Formula	Space group	Functional	Result
orthorhombic AlAu3Sr4	Pmm2	r²SCAN	states at the Fermi level 0.72 per eV per atom
monoclinic Zr2As2O12S	Cc	r²SCAN	mean Bader basin volume (Zr) 10.2 Å³; mean Bader basin volume (As) 7.7 Å³; mean Bader basin volume (S) 3.5 Å³; mean Bader basin volume (O) 17.4 Å³
orthorhombic RhScP	Pnma	r²SCAN	interband ε2 (3 eV) 16; interband ε2 (5 eV) 8.1
FeCo3Ga2	P4/mmm	r²SCAN	interband ε2 (3 eV) 13; interband ε2 (5 eV) 7.6